Simulation summary

Compound	Symmetry	Case	Theory	Result
Sn2Ge2SSe2Te	Pm	4 + 4 superlattice	rev-vdW-DF2	density 5.529 g/cm³; mean distance to the nearest neighbour 2.659 Å; lattice constant a 4.581 Å; lattice constant b 4.052 Å; lattice constant c 22.66 Å; β of the conventional cell 90.24 °
Hg2SiGeN4	P3m1, No. 156	2 + 2 superlattice	DFT (PBEsol)	density 8.924 g/cm³; mean distance to the nearest neighbour 1.897 Å; lattice constant a 3.181 Å; lattice constant c 23.70 Å; mean distance from Si to its nearest neighbour 1.638 Å
MgZnO2	P3m1, No. 156	1 + 1 superlattice	DFT (PBE)	density 4.114 g/cm³; mean distance to the nearest neighbour 1.996 Å; lattice constant a 3.300 Å; lattice constant c 5.208 Å; mean distance from Zn to its 4 nearest neighbours 2.009 Å; mean distance from Mg to its 4 nearest neighbours 1.990 Å
Hf5Ti5Nb2	Pc, No. 7	2 + 2 superlattice	DFT (PBE)	density 9.299 g/cm³; mean distance to the nearest neighbour 2.830 Å; lattice constant a 6.695 Å; lattice constant b 7.014 Å; lattice constant c 10.40 Å; β of the conventional cell 105.6 °
Fe2Co2PdPtNi2	R3m, No. 160	1 + 1 superlattice	DFT (PBE)	density 10.68 g/cm³; mean distance to the nearest neighbour 2.525 Å; lattice constant a 2.640 Å; lattice constant c 50.12 Å; mean distance from Pt to its 12 nearest neighbours 2.661 Å; mean distance from Pd to its 12 nearest neighbours 2.654 Å
TaNbW2S4Se4	Pm, No. 6	2 + 2 superlattice	r2SCAN+D3(BJ)	density 7.490 g/cm³; mean distance to the nearest neighbour 2.460 Å; lattice constant a 5.745 Å; lattice constant b 3.318 Å; lattice constant c 25.29 Å; β of the conventional cell 92.97 °
WMoS4	P-6m2, No. 187	-	rev-vdW-DF2	density 6.277 g/cm³; mean distance to the nearest neighbour 2.415 Å; lattice constant a 3.171 Å; lattice constant c 12.39 Å; mean distance from S to its 3 nearest neighbours 2.415 Å
TiW2VC2	Pm, No. 6	-	DFT (r2SCAN)	density 11.21 g/cm³; mean distance to the nearest neighbour 2.078 Å; lattice constant a 4.660 Å; lattice constant b 3.009 Å; lattice constant c 5.182 Å; β of the conventional cell 90.15 °
In2Ga2P2BiSb	P3m1, No. 156	2 + 2 superlattice	DFT (PBEsol)	density 5.740 g/cm³; mean distance to the nearest neighbour 2.566 Å; lattice constant a 4.211 Å; lattice constant c 28.70 Å; mean distance from Sb to its 4 nearest neighbours 2.707 Å; mean distance from Bi to its 4 nearest neighbours 2.805 Å
ZrTi2VGe4	Pmmm, No. 47	-	DFT (PBEsol)	density 6.889 g/cm³; mean distance to the nearest neighbour 2.598 Å; lattice constant a 3.671 Å; lattice constant b 4.606 Å; lattice constant c 7.532 Å; mean distance from Ge to its 12 nearest neighbours 2.850 Å
SiGe	Pbcm, No. 57	2 + 2 superlattice	DFT (PBEsol)	density 3.904 g/cm³; mean distance to the nearest neighbour 2.379 Å; lattice constant a 7.840 Å; lattice constant b 6.768 Å; lattice constant c 6.459 Å; mean distance from Ge to its 4 nearest neighbours 2.439 Å
MoGeSi	I4mm	-	DFT (LDA)	density 7.851 g/cm³; mean distance to the nearest neighbour 2.604 Å; lattice constant a 3.231 Å; lattice constant c 7.970 Å; mean distance from Mo to its 10 nearest neighbours 2.640 Å
LaYCF	R3m	1 + 1 superlattice	DFT (PBEsol)	density 6.231 g/cm³; mean distance to the nearest neighbour 2.492 Å; lattice constant a 3.605 Å; lattice constant c 18.38 Å; mean distance from La to its 6 nearest neighbours 2.696 Å; mean distance from Y to its 6 nearest neighbours 2.487 Å
MgZnSe2	Pmc21, No. 26	3 + 3 superlattice	DFT (PBEsol)	density 4.246 g/cm³; mean distance to the nearest neighbour 2.483 Å; lattice constant a 12.40 Å; lattice constant b 7.062 Å; lattice constant c 6.636 Å; mean distance from Zn to its 4 nearest neighbours 2.454 Å
TaAsP	P2/m	1 + 1 superlattice	DFT (PBE)	density 9.223 g/cm³; mean distance to the nearest neighbour 2.538 Å; lattice constant a 7.706 Å; lattice constant b 3.358 Å; lattice constant c 8.595 Å; β of the conventional cell 111.7 °
La2Y2SbBi3	P4/mmm, No. 123	1 + 1 superlattice	DFT (PBE)	density 7.388 g/cm³; mean distance to the nearest neighbour 3.227 Å; lattice constant a 6.476 Å; lattice constant c 6.454 Å; mean distance from La to its 6 nearest neighbours 3.234 Å; mean distance from Y to its 6 nearest neighbours 3.234 Å